At the DFT (r2SCAN) level, strontium arsenate (Sr3(AsO4)2) (R-3c) (spin-restricted) shows a density ρ of 4.96 g/cc and an atomization energy per atom of 5.12 eV/atom.